Calculations on BaSrCu2S2F2 [P4mm] (+2.4% shear strain between [110] and [001]) with HSE yield a theoretical band gap of 2.90 eV.